Compound & Case & Method & Result \\
\hline
the transition state of the gas-phase ligand exchange NiCl2 + SiH2Cl2 → NiHCl + SiHCl3 & triplet path, step 2 of 2 & ωB97X-D3(BJ) & length of the Ni–Cl bond that is cleaved in the reaction 2.50 Å; MBO(Ni–Cl) for the bond broken during the reaction 0.29; length of the Si–H bond that is cleaved in the reaction 2.30 Å; MBO(Si–H) for the bond broken during the reaction 0.16; r(Ni–H) for the bond made in the reaction 1.54 Å; Mayer bond order of the new Ni–H bond made by the reaction 0.78 \\
the gas-phase protolysis Ni(tmeda)Cl2 + (CH3)2NNH2 → Ni(CH3N(CH3)NH)(tmeda)Cl + HCl & tmeda: tetramethylethylenediamine & ωB97X-D3(BJ) & r(Ni–Cl) of the reacting bond in the first reactant 2.21 Å; first-reactant Mayer bond order for the Ni–Cl bond that undergoes reaction 0.83; Hirshfeld atomic charge on nickel in reactant 1 0.28 e; H–N bond length (reacting bond, second reactant) 1.01 Å; H–N Mayer bond order in the second reactant (reacting bond) 0.99 \\
gas-phase formation of NiH$_{2}$ and SiH$_{3}$Cl from NiHCl and SiH$_{4}$ via ligand exchange & - & ωB97X-D3(BJ) & r(Ni–Cl) of the reacting bond in the first reactant 2.12 Å; first-reactant Mayer bond order for the Ni–Cl bond that undergoes reaction 0.98; Hirshfeld atomic charge on nickel in reactant 1 0.42 e; Si–H bond length (reacting bond, second reactant) 1.48 Å; Si–H Mayer bond order in the second reactant (reacting bond) 0.96; Hirshfeld (stockholder) charge of silicon in the second reactant 0.29 e \\
gas-phase ligand exchange Ni(tmeda)Cl2 + Al(CH3)3 → Ni(tmeda)(CH3)Cl + Al(CH3)2Cl & tmeda: tetramethylethylenediamine & ωB97X-D3(BJ) & r(Ni–Cl) of the reacting bond in the first reactant 2.21 Å; first-reactant Mayer bond order for the Ni–Cl bond that undergoes reaction 0.83; Hirshfeld atomic charge on nickel in reactant 1 0.28 e; Al–C bond length (reacting bond, second reactant) 1.96 Å; Al–C Mayer bond order in the second reactant (reacting bond) 1.05; Hirshfeld (stockholder) charge of aluminum in the second reactant 0.59 e \\
the product complex of the gas-phase ligand exchange Ni(tmeda)Cl2 + Al(C2H5)3 → Ni(tmeda)(C2H5)Cl + Al(C2H5)2Cl & triplet; tmeda: tetramethylethylenediamine & ωB97X-D3(BJ) & length of the Ni–Cl bond that is cleaved in the reaction 2.52 Å; MBO(Ni–Cl) for the bond broken during the reaction 0.31; length of the Al–C bond that is cleaved in the reaction 4.47 Å; MBO(Al–C) for the bond broken during the reaction 0.00; r(Ni–C) for the bond made in the reaction 2.01 Å; Mayer bond order of the new Ni–C bond made by the reaction 0.90 \\